Simulation summary

Crystal, Space group, System, Method, Remark, Result
AlN (aluminum nitride), "P6_3mc, hexagonal", "wurtzite structure, in compression along [2-1-10], other stresses relaxed", RPBE, not checked against measurements; in r2SCAN an instability sets in before the peak, ideal compressive strength (first peak of the true stress) 213.8 GPa; engineering compressive strain at the peak stress 28 %
SiHCl3 on Si-terminated NiSi2(111), -, -, RPBE//rev-vdW-DF2, the same calculation in rev-vdW-DF2 missed its lab check, "adsorption energy (negative if bound) 0.23 eV; formation energy (against HCl(g), SiH4(g) and H2(g)) -1.91 eV"
amorphous SiO2 with a surface OH density of 4.1 nm⁻², -, "band of the C-H stretch of CH2 bonded to C and N (the lower in wavenumber of 2 such; one mode per cell) at the reacting site before the step O-H* + O-Hf(NEtMe)3* → (O)2Hf(NEtMe)2* + HNEtMe (earlier: Hf(NEtMe)4 binds at O-H and loses NEtMe as HNEtMe), 1.5 nm² cell", PBEsol, "one small patch, and a learned potential made the glass", mean length of the stretching bonds 1.114 Å
heavily Zr-doped In2O3 (Ia-3) with 3.12% substitution on the In sublattice (9.5×10²⁰ cm⁻³), -, "periodic array of neutral dopants, site beside 6 O, at the undoped r2SCAN lattice, site symmetry 2, no spin-orbit coupling", HSE06 on r2SCAN geometries, "not checked against measurements; another form is close in energy, and other methods may prefer it", number of free electrons per dopant 1
thallium solute at the Σ7 CSL symmetric tilt boundary (321)[-111] in fcc gold, -, one solute atom per 0.95 nm², RPBE, only its sign in r2SCAN was checked against measurements, Rice-Wang change in the work of separation per solute atom (negative if embrittling) (solute left where the cleavage finds it) -0.75 eV
bixbyite indium oxide, -, "H in an interstitial position neighboring a C-on-O substitution, charge +1, C1 symmetry, atom: the defect's H, with 1 C and 1 In as neighbours", r2SCAN, -, bond angle C-H-In 122 degrees
ordered Hf0.5Zr0.5O2, "Pc, monoclinic", "zirconium–oxygen divacancy, polar orthorhombic phase, Hf and Zr in alternate (001) planes, charge -1, spin 1/2, on the O site with 1 Hf and 2 Zr at a mean 2.11 Å, about C1 symmetry, nucleus: Zr with 7 O at 2.07 to 2.27 Å, 3.79 Å from the atom with the most spin", DD-PBE0 on HSE06 geometries, this charge is never the stable one, quadrupole coupling eQVzz/h of ⁹¹Zr 16.2 MHz; net spin on the atom (in its Voronoi cell) 0.004 electrons
TaRhP, Pnma, "r2SCAN structure, axes b < a < c", PBEsol, -, "product ρλ of resistivity and mean free path (constant mean free path, along a) 16.4 ×10⁻¹⁶ Ω m²; product ρλ of resistivity and mean free path (constant mean free path, along b) 15.0 ×10⁻¹⁶ Ω m²; product ρλ of resistivity and mean free path (constant mean free path, along c) 14.9 ×10⁻¹⁶ Ω m²; product ρλ of resistivity and mean free path (constant mean free path, from the conductivity's mean over directions) 15.4 ×10⁻¹⁶ Ω m²"
attack of HCl(aq) that breaks the Si–N bond of SiF3-N(SiH3)2 (a cluster representing silicon nitride), -, "3 further explicit waters, etchant at 1 mol/L, its parts already together, associative path", r2SCAN-D4/SMD//B3LYP-D4, this method missed its lab check; ωB97M-V's Si-N barriers are far below those from measured etch rates, "Gibbs energy barrier at 25 °C (largest rise from the reactants or any minimum reached first) 51.9 kJ/mol; log10 of the Eyring rate per bond in s⁻¹ (25 °C, 1 mol/L of preassociated etchant) 3.7"
alpha-alumina, "R-3c, rhombohedral", "Mg-on-Al substitution, charge 0, spin 1/2, about C1 symmetry, nucleus: Al with 6 O at 1.85 to 1.95 Å, 1.94 Å from the atom with the most spin", HSE06, the isotropic part lacks core polarization, principal ²⁷Al hyperfine value (smallest in size) -12.9 MHz; principal ²⁷Al hyperfine value (middle in size) -15.7 MHz; principal ²⁷Al hyperfine value (largest in size) -15.8 MHz
Ir(111)-(2×2) with 0.25 ML of O in fcc sites, -, "O atom (in C5MoO5; bonded to C; O-C 1.15 Å; one of 2 alike) of reacted Mo(CO)6 (split into C5MoO5 (on Ir and O) and CO (on Ir)), coverage 0.98 per nm²", r2SCAN on r2SCAN+rVV10 geometries, other products may be lower, "Bader charge of O (ground state) -1.11 e; Bader charge of O (with the core hole, counting its charge) -0.72 e; adsorbate's gain of Bader electrons with the core hole (which overstates the charge transfer) 0.89"
V_O near the SiO2/GaN interface on the polar faces of GaN, -, "3.6 Å into the amorphous SiO2 from interface 1, the Ga face, (0001), of GaN against SiO2, at a site bonded to 2 Si", r2SCAN, one site in one model; a nearby site is lower; a lower state of another sort isn't counted; not converged with the cell's size; the same calculation in HSE06 missed its lab check, transition level above valence band of GaN (+2/0) 1.74 eV